We ran PET-OMAD-S (machine-learned potential) on Cd₂SnS₂Te (P3m1) (on the lattice of Cd2ZnS2Te) and found that its lowest Γ-point phonon frequency excluding acoustic modes (imaginary reported as negative) is -44.20 cm^-1.

We ran PBEsol on MoN₂ (molybdenum dinitride) (P6₃/mmc) (at 15 GPa) and found that its lowest Γ-point phonon frequency excluding acoustic modes (imaginary reported as negative) is 161.9 cm^-1, its directionally averaged lattice thermal conductivity κL at 300 K is 157.5 W/m-K, its lattice thermal conductivity perpendicular to the c axis at 300 K is 150.3 W/m-K, its κph ∥ c at 300 K is 171.9 W/m-K and its isotopically pure lattice thermal conductivity κ_pure at 300 K, averaged over x, y and z is 233.7 W/m-K.

When La₂ScCu (P4mm) is calculated with PET-OMat-S (machine-learned potential), the lowest Γ-point phonon frequency excluding acoustic modes (imaginary reported as negative) is 65.13 cm^-1.

We ran EAM (force field) on Ti₂Co₂Cu (Immm) (on the lattice of Ti2Co2Al) (remark: doubtful: it relaxed to a cell whose proportions differ from the given one's by over 8%) and found that its lowest Γ-point phonon frequency excluding acoustic modes (imaginary reported as negative) is -76.68 cm^-1.

When ZrAu₄Ag (C2/m) is calculated with PBEsol, the lowest Γ-point phonon frequency excluding acoustic modes (imaginary reported as negative) is 19.78 cm^-1.

We ran r2SCAN on ordered Ga₀.₅In₀.₅As₀.₅Sb₀.₅ (P3m1) and found that its lowest Γ-point phonon frequency excluding acoustic modes (imaginary reported as negative) is 27.46 cm^-1.

When Li2LaGaO4 (I-42m) is calculated with MACE-MPA-0 (machine-learned potential), the lowest Γ-point phonon frequency excluding acoustic modes (imaginary reported as negative) is 140.7 cm^-1.

When In2MnZnF6 (Fm-3m) (-1% biaxial strain in the (110) plane) is calculated with r2SCAN, the lowest Γ-point phonon frequency excluding acoustic modes (imaginary reported as negative) is -40.77 cm^-1.

We ran rVV10 on Re3S5Te (Cm) and found that its lowest Γ-point phonon frequency excluding acoustic modes (imaginary reported as negative) is -66.51 cm^-1.

When TaNb3Au2 (Amm2) (on the lattice of TaMo3Au2) is calculated with r2SCAN, the lowest Γ-point phonon frequency excluding acoustic modes (imaginary reported as negative) is 53.74 cm^-1.

When Ca₂Os₂Ge₂C (C2/m) (+1.2% shear strain between [010] and [001]) is calculated with PBEsol, the lowest Γ-point phonon frequency excluding acoustic modes (imaginary reported as negative) is 104.1 cm^-1.

When Mg2Cd2HgTe5 (R3m) (-1.2% biaxial strain in the (0001) plane) is calculated with PET-OMat-S (machine-learned potential), the lowest Γ-point phonon frequency excluding acoustic modes (imaginary reported as negative) is 17.05 cm^-1.

We ran PBEsol on ordered Zn₀.₂₅Hg₀.₇₅S₀.₇₅Te₀.₂₅ (Pmn2₁) and found that its lowest Γ-point phonon frequency excluding acoustic modes (imaginary reported as negative) is 20.93 cm^-1.

When Y₆Co₄NiPd (I4/mmm) (-1.2% uniaxial strain along [100]) is calculated with r2SCAN, the lowest Γ-point phonon frequency excluding acoustic modes (imaginary reported as negative) is 69.77 cm^-1.

When AgFe₂IO₆ (R3) is calculated with SevenNet-0 (machine-learned potential), the lowest Γ-point phonon frequency excluding acoustic modes (imaginary reported as negative) is 73.71 cm^-1.

When Cs2TaNbO6 (Amm2) is calculated with PBEsol, the lowest Γ-point phonon frequency excluding acoustic modes (imaginary reported as negative) is 104.1 cm^-1, the one-third of the trace of the high-frequency dielectric tensor is 4.613 and the zero-frequency electronic refractive index (directional average) is 2.148.